{"formula": "A15 Ta3Au(221)", "sg": "Pm-3n, No. 223", "xc": "r²SCAN", "γ_surf [J m⁻²]": 2.5}
{"formula": "L12 Cu3Al(110)", "xc": "r²SCAN", "γ_surf [J m⁻²]": 1.7}